First-principles data

r2SCAN run on GdScO2 (space group #166) finished: theoretical density = 7.61 g/cm^3, energy above the lowest-energy combination of other phases = 118 meV/atom, atomization energy per atom = 6.51 eV atom⁻¹, Fermi-level density of states = 0.25 per eV per atom
r2SCAN run on PmAg4Cd (space group F-43m) finished: formation energy per atom = -0.23 eV atom⁻¹
r2SCAN run on Sc7Co2Te2 (space group #44) finished: shear modulus = 34 GPa, Young's modulus of elasticity = 88 GPa
r2SCAN run on Sr2(O2)F2 (20-1) (space group #12) finished: VBM depth below vacuum = 5.16 eV
the study of a defect (r²SCAN, against HSE06's band edges) run on CdZnSi2P4 (space group #82), Si-site vanadium finished: ΔH_f of the defect at E_F = E_VBM + E_g/2 in its most favorable growth limit = 1.45 eV, ΔH_f of the defect at E_F = E_VBM + E_g/2 on its energetically preferred site, in its most favorable growth limit = 1.45 eV
r2SCAN run on YHg8Cd7O16 (space group C2/m), (010) surface finished: WF = 3.60 eV
r²SCAN+rVV10 run on Hf2CoIn (331) (space group #225) finished: WF = 4.32 eV
r2SCAN run on SrBi2O6 (0001) (space group #162) (remark: perhaps lowered by a distortion) finished: γ_surf = 1.49 J/m2
r2SCAN run on ordered Hf2.5Zr0.5C2 (201) (space group #12) (remark: perhaps lowered by a distortion) finished: γ_surf = 2.38 J/m2
r²SCAN+U run on Li2MnZrO4 (space group #119) finished: magnetization M = 0.00 μB per atom
r2SCAN run on RuTe8S7O32 (space group #1) finished: formation energy per atom = -1.02 eV atom⁻¹
r²SCAN+rVV10 run on Ti7Bi (space group #139) finished: Wulff shape elongation = 1, Wulff shape flatness = 1.22, mean surface energy of the equilibrium morphology = 1.73 J/m2, E_form (5 nm NP) = 0.176 eV atom⁻¹, Wulff crystal sphericity = 0.95
r²SCAN+rVV10 run on RbTlZrSe3 (space group #11) finished: theoretical density = 5.83 g/cm^3, energy above the lowest-energy combination of other phases = -3 meV/atom, atomization energy per atom = 4.20 eV atom⁻¹
r2SCAN run on BaNi2Sn2 (space group P4/nmm) finished: magnetization M = 0.00 μB per atom
r2SCAN run on spinel Ni2CoO4 (space group #227) finished: theoretical density = 5.95 g/cm^3, energy above the lowest-energy combination of other phases = -27 meV/atom, atomization energy per atom = 4.86 eV atom⁻¹, Fermi-level density of states = 0.27 per eV per atom
r2SCAN run on Y-124 (Ba2YCu4O8) finished: magnetization M = 0.00 μB per atom
the study of doping limits (r²SCAN, against HSE06's band edges) run on ilmenite-type MgSnO3 (space group #148) finished: depth of the n-type pinning level below the bottom of the conduction band = 0.12 eV, p-type doping limit relative to the valence band maximum = 2.02 eV
a hydrogen-like model (on r²SCAN's band mass) run on ordered In1.5Ga0.5O3 (space group #148), Sn(In) (remark: a hydrogen-like estimate) finished: DD-RSH-CAM donor transition level below the conduction band minimum = 0.02 eV, DD-RSH-CAM energy separation between the deepest defect level and the nearer of the VBM and CBM = 0.02 eV
r2SCAN run on testibiopalladite (PdSbTe), face: (1 0 0) (remark: on (100)) finished: zero-charge potential computed with the r²SCAN functional = 0.02 V, EDL capacitance computed with the r2SCAN functional = 14.3 μF/cm²
r²SCAN+DMFT at 600 K run on Ca4CoO6 (space group #167), double counting: following, kelvin: 600 finished: relative DMFT spectral weight of the magnetic ions at the poorer gap edge (taken as 0 for no gap or a gap set by a wide band) = 67 %
r2SCAN run on cubic Laves phase ZrNi2 (110), no spin finished: γ_surf = 2.23 J/m2
G0W0@r²SCAN run on wolframite InTaO4 (space group P2/c), start: r²SCAN finished: smallest direct energy gap from single-shot GW with r²SCAN orbitals and eigenvalues = 5.90 eV, minimum direct gap minus fundamental gap from G0W0 on top of r2SCAN = 0.20 eV
r2SCAN run on Cu63Sn (space group #225) finished: formation energy per atom = 0.01 eV atom⁻¹
HSE06 run on Ag2HgSiTe2S2 (space group C2) finished: calculated energy band gap = 1.25 eV
r²SCAN+rVV10 run on α-CoSn3 finished: B_0 = 66 GPa
r2SCAN run on Sc16NiCu32Ga15 (space group Im-3m), no spin finished: theoretical density = 6.97 g/cm^3, atomization energy per atom = 4.07 eV atom⁻¹, Fermi-level density of states = 0.356 per eV per atom
HSE06 run on ZnBeGe2N4 (space group #7) finished: calculated E_g (direct) = 3.93 eV
r2SCAN run on ZrSbH (10-11) (space group #187) finished: γ_surf = 1.12 J/m2
HSE06 run on Al4SnC4 (space group #186) finished: volume = 12.4 Å³/atom
r²SCAN+rVV10 run on HfTaSe4 (space group C2/m) finished: theoretical density = 7.96 g/cm^3, energy above the lowest-energy combination of other phases = 44 meV/atom, atomization energy per atom = 5.50 eV atom⁻¹, Fermi-level density of states = 0.34 per eV per atom
HSE06 run on Ba3PdBi2 (space group #62) finished: calculated energy band gap = 0.61 eV
PBEsol run on Ta4ZnB (100) (space group #124) finished: γ_surf = 2.60 J/m2